{"compound": "the transition state of the gas-phase abstraction Mo((CH3)3CN)2(N(CH3)2)2 + CH3 → Mo(CH3C(CH2)(CH3)N)((CH3)3CN)(N(CH3)2)2 + CH4", "system": "doublet path", "method": "ωB97X-D3(BJ)", "magnitude of the imaginary wavenumber [cm-1]": 1850, "Hirshfeld partial charge summed over the first reactant's atoms [e]": 0.03, "net spin population on the first reactant fragment": 0.52}
{"compound": "amorphous mixed oxide of indium, gallium and zinc in the atomic proportions 5:1:6", "system": "In atom (bonded to 6 O; 2.81 Å from the defect) at interstitial H (charge +1; as a hydroxyl; nearest metals In at 2.6 Å, Zn at 2.7 Å, In at 2.8 Å, In at 2.8 Å and Ga at 2.9 Å)", "method": "HSE06 on r2SCAN geometries", "remark": "such values missed their lab check, which had only other elements; a learned potential made the glass", "¹¹⁵In quadrupolar coupling constant C_Q [MHz]": 158}
{"compound": "gas-phase conversion of SiBr2F2 to SiBrF3 via protonolysis by HF with release of HBr", "method": "r2SCAN-D4//ωB97X-D3(BJ)", "enthalpy of reaction at 298 K [kJ/mol]": -65.9}
{"compound": "TiAl3", "space_group": "I4/mmm, No. 139", "system": "Re impurity, Δμ_i ≤ 0 and vacancy E_f ≥ 0 as the only bounds on the rich limits, no limits from other compounds", "method": "RPBE on r2SCAN geometries", "remark": "the same calculation in r2SCAN missed its lab check; this route is in doubt", "equilibrium activation energy for diffusion by the Al vacancy mechanism, relative to its most stable site (Ti-rich limit) [eV]": 2.62, "equilibrium activation energy Q for diffusion via Al vacancies in the Al-rich limit, measured from its lowest-energy site [eV]": 5.01}
{"compound": "polar orthorhombic (Pca21) ZrO2 with V on 12.5% of the cation sites and N on 6.25% of the anion sites", "system": "stress-free, one quasi-random Zr28V4O60N4 cell, uniform polarization reversal through the tetragonal structure", "method": "PBEsol", "remark": "the same calculation in r2SCAN+rVV10 missed its lab check; the polar phase is strongly distorted; a more distorted form of the stress-free polar phase is lower; real films switch at far lower fields", "ideal coercive field from the steepest point of the switching energy profile, forward [MV/cm]": 19.4, "intrinsic switching field from the maximum slope of the energy path, backward [MV/cm]": 13.7}
{"compound": "zinc blende GaSb", "space_group": "F-43m, No. 216", "system": "Te–Be defect pair (TeSb–BeGa), charge 0, C3v symmetry, local vibrational mode: the highest of 2, 2-fold degenerate", "method": "HSE06 at r2SCAN's lattice", "harmonic vibrational frequency (64-site supercell, single k-point) [cm-1]": 460}
{"compound": "p(2×2) asymmetric-dimer phase of bare Si(100)", "system": "band of the umbrella of CH3 bonded to N (mixed with the antisymmetric deformation of CH3 bonded to N; 6 modes per cell) at the reacting site after the step HfCp(NMe2)3 → Hf(C5H5)(NMe2)2* + NMe2*, 1.2 nm² supercell", "method": "rev-vdW-DF2", "remark": "not checked against measurements; the product may have lower forms", "integrated IR absorption intensity per cell, polarised along the surface normal [km/mol]": 4.0}
{"compound": "(100) surface of Si0.5Ge0.5 with each dimer capped by OH at silicon and H at germanium, the groups alternating sides along the row", "system": "Hf atom (bonded to 4 N, and to O of the surface) of intact adsorbed Hf(NMe2)4, coverage 0.82 × 10¹⁴ cm⁻²", "method": "r2SCAN on r2SCAN+rVV10 geometries", "remark": "one random arrangement of the alloy; at best metastable, as a reacted form is lower", "ground-state QTAIM charge of Hf [e]": 2.38}
{"compound": "In_Hf near the a-HfO2/a-In2O3 interface", "system": "6-coordinated site (all O) in amorphous HfO2, 2.2 Å away from interface 1", "method": "HSE06", "remark": "one site in one model", "total spin magnetisation in charge state 0 [μ_B]": 1, "shortest bond length of the In atom, to O, charge state 0 [Å]": 2.097, "IAO charge on the indium atom (q = 0) [e]": 1.18, "largest atomic Hirshfeld spin population, on O, charge state 0 [μ_B]": 0.58}
{"compound": "the reaction Ru(cymene)(tmm)* → Ru(CH2C(CH)CH2)(cymene)* + H* on Ru(0001) precovered with 7.5 CO per nm²", "system": "1.59 nm² cell, cymene: p-cymene, tmm: trimethylenemethane", "method": "harmonic transition-state theory on rev-vdW-DF2", "remark": "this method missed its lab check on clean surfaces' barriers; a lower path may have been missed; any barrier to entering the layer is left out; may be too fast, as any rise to the separated fragments isn't counted", "log₁₀ of the reaction probability per gas-surface collision at 300 °C, without blocking by the layer": 0.0}
{"compound": "β-phase ZrF4(-111)", "system": "ligand transfer F* + In(CH3)3 → CH3* + InF(CH3)2, which hands CH3 to a top Zr atom (originally bonded to 6 F), surface unit cell of 1.80 nm²", "method": "ωB97M-V//r2SCAN+rVV10", "remark": "not checked against measurements", "E_rxn, isolated reactants to isolated products [eV]": 1.19, "reaction energy before product desorption, relative to the separated reactants [eV]": -0.96, "desorption energy of the product molecule [eV]": 2.15}
{"compound": "hydroxylated α-Al2O3(0001), with 15.3 bridging OH per nm²", "system": "band of the scissor of CH2 bonded to C and Si (one mode per cell) at the reacting site after the step O-H* + Si(nPr)Cl3 → O-Si(nPr)Cl2* + HCl, 1.4 nm² cell", "method": "PBEsol", "remark": "not checked against measurements; the product may have lower forms; rough, from few k-points", "in-plane infrared intensity I_x + I_y per cell [km/mol]": 2.6}
{"compound": "clean β-Si3N4(0001) slab", "system": "Si atom (in C2H7Si; bonded to H and 2 C, and to N of the surface) of reacted SiHMe3 (split into C2H7Si (on N and Si) and CH3 (on Si)), coverage 0.67 × 10¹⁴ cm⁻²", "method": "HSE06 ΔSCF on r2SCAN+rVV10 geometries", "remark": "its lab check passed, but had no case like this; the surface is metastable, as it has a lower form; other products may be lower", "binding energy E_b of the silicon 2p3/2 level with respect to the vacuum level of the surface without adsorbates (calibrated to one measured line) [eV]": 107.37, "Si 2p3/2 relative binding energy (substrate line set to zero) [eV]": 0.56}
{"compound": "α-cristobalite SiO2(101) with 4.9 single silanols per nm²", "system": "etch step (*O)HfF3 + H2O(g) → *OH + HfF3(OH)(g) (H2O breaking the last Hf-O back bond; once the site has reacted with 2 HF; Hf in place of the reacting Si atom; the site also has a dative bond to *OH), 1.63 nm² cell", "method": "r2SCAN+rVV10", "remark": "the reference surface relaxed to a lower form", "length of the new oxygen–hydrogen bond in the reaction product [Å]": 0.98}
{"compound": "oxygen vacancy close to the interface between amorphous Al2O3 and (-201) β-Ga2O3", "system": "3-coordinated site (all Al) in amorphous Al2O3, 3.7 Å away from interface 1", "method": "HISS", "remark": "one site in one model; shallow levels aren't counted; a lower structure may be missing", "thermodynamically stable charge state with Fermi level at the valence band edge of β-Ga2O3 [e]": 2, "preferred charge state for Fermi level at CBM (β-Ga2O3) [e]": 0.00}
{"compound": "O_i near the a-HfO2/1L-MoS2 interface", "system": "0.2 Å into the monolayer MoS2 from interface 2, bonded to 1 Hf + 1 S at charge 0, bonded to 1 H + 2 Hf at charge -2", "method": "HISS", "remark": "one site in one model; the defect moves or rebonds away from this site; its depth differs with its charge; the same calculation in HSE06 missed its lab check", "ε(0/-2) − E_VBM (monolayer MoS2) [eV]": 2.05}